We ran PBEsol on Cd2ZnSb2 in P3m1 (on the lattice of Mg2ZnSb2) and found that its nearest-neighbor distance averaged over all atoms is 2.844 Å and its average Cd-site bond length (first coordination sphere) is 2.948 Å.